Calculated properties

Sr2MgWO6 (I4/m), Sr vacancy, in the growth that favours it most
functional: r2SCAN with HSE06 band edges
remark: further charges may be stable
formation energy (charge +2, Fermi level at VBM): 2.52 eV
formation energy (charge 0, Fermi level at VBM): 4.21 eV
formation energy (charge -1, Fermi level at VBM): 4.58 eV
formation energy (charge -2, Fermi level at VBM): 5.71 eV

CaFe₂P₄O₁₄ (P1̄)
functional: r2SCAN+U
calculated electronic band gap: 2.72 eV

rutile titanium dioxide, Na diffusing interstitially, 1+ charge state
functional: RPA+ on r2SCAN's orbitals
remark: this method missed its lab check
migration barrier along [0 0 1]: 0.11 eV

SrLi₄P₂ (R3̄m), H in an interstitial position, at the allowed chemical potentials that minimize its formation energy
functional: r2SCAN with HSE06 band edges
defect formation enthalpy with the Fermi energy at midgap: 1.26 eV